Computed values

With r²SCAN, we obtain for Ca2 F6 Ni1 in Cmce a computed gap between filled and empty bands at the mesh's k-points, which can be wider than the band gap (0 if under 0.1 eV) of 2.28 eV.